Computed values

r2SCAN meta-GGA gives V_N near the interfaces of Si₃N₄ on polar-terminated GaN (GaN(0001̄)/a-Si₃N₄, N face, interface 2, 2.2 Å into a-Si₃N₄, site coordinated by 3 Si) (remark: one site in one model; shallow levels aren't counted; a nearby site is lower; a lower state of another sort isn't counted; its rebonding leaves an atom further out short of a bond) an equilibrium trap charge state with the Fermi level at E_v of GaN of 3 e and a stable charge q at the GaN conduction-band edge Fermi level position of 1 e.